First-principles data

hcp aluminum (10-11) in #194, t_film = 15.3 Å by CHGNet 0.3.0 (machine-learned potential) -> surface energy 0.4 J/m2; vs experimental value: Al (Fm-3m): mean surface energy 1.14 J/m² (at 23-32% of melting temperature, possibly oxidized surface, void annealing)
In2AlAs3 (10-10) in #164, t_film = 10.2 Å by MACE-MPA-0 (machine-learned potential) -> surface energy 0.4 J/m2
K2HgCl4 (010) in #12, t_film = 8.3 Å by WC (remark: doubtful: it includes the strain energy of another functional's geometry) -> surface energy 0.2 J/m2
Cs3Bi2Cl9 (cesium nonachlorodibismuthate) in #150, (10-11) surface plane, t_film = 10.8 Å by PET-OMAD-S+D3(BJ) (machine-learned potential) (remark: doubtful) -> surface energy 0.2 J/m2
Sn3Te in P4/mmm, (110) surface, 9.2 Å film by PET-OMat-S (machine-learned potential) -> surface energy 0.2 J/m2
CoIn (10-10) in #191, t_film = 10.4 Å by PET-OMat-S (machine-learned potential) -> surface energy 1.2 J/m2
Nb2MoGa2 (100) in #127, t_film = 10.1 Å by optB88-vdW (remark: doubtful: it includes the strain energy of another functional's geometry) -> surface energy 2.3 J/m2
ScGe (scandium monogermanide) in #62, (001) surface plane, t_film = 8.1 Å by PET-MAD-S 1.6 (machine-learned potential) -> surface energy 1.6 J/m2
MnFeB3 (001) in #63, t_film = 8.8 Å by MACE-MPA-0 (machine-learned potential) -> surface energy 2.5 J/m2
Nb3W4Mo4 in C2/m, (110) surface, 8.9 Å film by HSE06 (remark: doubtful: it includes the strain energy of another functional's geometry) -> surface energy 3.4 J/m2
IrRh4 (10-11) in #166, t_film = 9.3 Å by PBEsol -> surface energy 2.9 J/m2
In3SbS6 (010) in #11, t_film = 5.8 Å by MACE-MPA-0 (machine-learned potential) -> surface energy 0.5 J/m2